According to DFT (r2SCAN), a Se-for-O substitution (Se_O) in tetragonal BaCu2O2 (I41/amd) (1 in 12) has a unit cell dimension a of 5.760 Å, a c-axis length of 10.32 Å, an average distance from the dopant site to its 2 nearest neighbors of 2.248 Å and a relative change in volume per atom of 3.889 %.

According to r2SCAN+D3(BJ), monoclinic Pt2S3Se (Pm) has a unit cell dimension a of 5.145 Å, a b-axis lattice constant of 3.592 Å and a c-axis length of 6.224 Å.

According to DFT (r2SCAN), B3 beryllium sulfide has a unit cell dimension a of 4.869 Å, a calculated density of 2.364 g/cm3, an average nearest-neighbor distance of 2.108 Å and a mean nearest-neighbour (NN) distance of beryllium for a coordination number of 4 of 2.108 Å. In experiments on it, a = 4.86 Å (sphalerite, powder) and the density is 2.36 g/cm³ (cubic, 298 K).

At the DFT (r2SCAN) level, hexagonal CaYPd6 (P-6m2) shows a unit cell dimension a of 5.853 Å and a c-axis length of 4.664 Å.

At the r2SCAN+rVV10 level, a Li-for-Ga substitution (Li_Ga) in rhombohedral gallium(II) sulfide (GaS) (R-3m) (1 in 14) shows a unit cell dimension a of 3.634 Å, a c-axis length of 22.71 Å, an average distance from the dopant site to its 4 nearest neighbors of 2.365 Å and a relative change in volume per atom of 0.163 %.

At the DFT (r2SCAN) level, Mo substituting for Zr in ZrRu3C (Pm-3m) (1 in 8) shows a unit cell dimension a of 4.064 Å, an average distance from the dopant site to its 12 nearest neighbors of 2.795 Å and a relative change in volume per atom of -0.606 %.

At the DFT (r2SCAN) level, an I-for-Te substitution (I_Te) in rhombohedral HfTeH2 (R3m) (1 in 16) shows a unit cell dimension a of 3.581 Å, a c-axis length of 14.98 Å, an average distance from the dopant site to its 11 nearest neighbors of 2.986 Å and a relative change in volume per atom of 0.272 %.

At the DFT-PBEsol level, Co substituting for Fe in Zr5FeSb3 (P63/mcm) (1 in 4) shows a unit cell dimension a of 8.540 Å, a c-axis length of 5.726 Å, an average distance from the dopant site to its 8 nearest neighbors of 2.642 Å and a relative change in volume per atom of -0.042 %.